DFT results

With PBEsol on HSE06 geometries, we obtain for a nearest-neighbor Be_{Al}–Sc_{Al} pair in AlN (charge 0, spin 1/2, about C1 symmetry, nucleus: N with 4 Al at 1.89 to 1.90 Å, 2.88 Å from the atom with the most spin) an isotropic ¹⁴N hfcc of 2.67 MHz, an axial part b of the ¹⁴N hyperfine interaction (A∥ = a_iso + 2b) of 3.07 MHz, a ¹⁴N quadrupole coupling constant e²qQ/h of 0.31 MHz and a Voronoi spin population of the atom of 0.058 electrons.